First-principles data

| Formula | Case | Method | Remark | Total electron-impact ionization cross section at 50 eV [Å²] | Total electron-impact ionization cross section at 70 eV [Å²] | Total electron-impact ionization cross section at 100 eV [Å²] | Total electron-impact ionization cross section at 200 eV [Å²] | Total electron-impact ionization cross section at 500 eV [Å²] | Total electron-impact ionization cross section at 1000 eV [Å²] |
|---|---|---|---|---|---|---|---|---|---|
| gaseous ZrCp2 | name: bis(cyclopentadienyl)zirconium | binary-encounter-Bethe (BEB) theory on G0W0 levels//ωB97X-D3(BJ) | not checked against measurements | 31.1 | 31.9 | 30.4 | 23.5 | 13.5 | 8.13 |